Computed values

Hf2Ta3VC6 (space group C2/m)
functional: r2SCAN
shortest distance between two atoms: 2.163 Å

Ba5Mg4In4 (space group C2/m)
functional: r2SCAN
shortest distance between two atoms: 2.977 Å

Ag8Zn2Ga (space group C2/m)
functional: r2SCAN
shortest distance between two atoms: 2.725 Å

In2Ga3As3Sb2 (space group Cm, monoclinic)
functional: r2SCAN
shortest distance between two atoms: 2.461 Å

Ca5ZnO6 (space group C2/m)
functional: HSE06
shortest distance between two atoms: 2.269 Å

BaPtAuBiSb (space group P2_1/m, monoclinic)
functional: r2SCAN
shortest distance between two atoms: 2.698 Å

Nb4W3Mo4 (space group C2/m)
functional: r2SCAN
shortest distance between two atoms: 2.740 Å

Sr5Zn2 (space group C2/c, monoclinic)
functional: r2SCAN
shortest distance between two atoms: 3.256 Å

LaRuSi2 (space group P2_1/m, monoclinic)
functional: r2SCAN
shortest distance between two atoms: 2.386 Å

Bi2Ti2O7 (space group C2/m, monoclinic)
functional: HSE06
shortest distance between two atoms: 1.779 Å

Pd5Se (space group C2/m, monoclinic)
functional: r2SCAN
shortest distance between two atoms: 2.456 Å

Cs5H4Br (space group C2/m)
functional: HSE06
shortest distance between two atoms: 3.153 Å

InAl4P2As3 (space group Cm, monoclinic)
functional: HSE06
shortest distance between two atoms: 2.359 Å

IrSiTe (space group P21/c)
functional: r2SCAN
shortest distance between two atoms: 2.368 Å

ScHf2Zr3N6 (space group C2/m, monoclinic)
functional: r2SCAN
shortest distance between two atoms: 2.237 Å

Ta3NbV (space group C2/m, monoclinic)
functional: r2SCAN
shortest distance between two atoms: 2.634 Å

SrV3O8 (space group C2/m)
functional: r2SCAN
shortest distance between two atoms: 1.647 Å

InGaAl3As5 (space group Cm, monoclinic)
functional: HSE06
shortest distance between two atoms: 2.445 Å

GeSiC (space group Cm, monoclinic)
functional: r2SCAN
shortest distance between two atoms: 1.555 Å

CuIn3 (space group P2_1/m, monoclinic)
functional: r2SCAN
shortest distance between two atoms: 2.737 Å

Mg2Zn2S3Te (space group Cm, monoclinic)
functional: HSE06
shortest distance between two atoms: 2.361 Å

YNbO4 (space group P2/c, monoclinic)
functional: HSE06
shortest distance between two atoms: 1.845 Å

Ir2PtGe4 (space group C2/m)
functional: r2SCAN
shortest distance between two atoms: 2.376 Å

BaMg3Ga2 (space group C2/m, monoclinic)
functional: r2SCAN
shortest distance between two atoms: 2.497 Å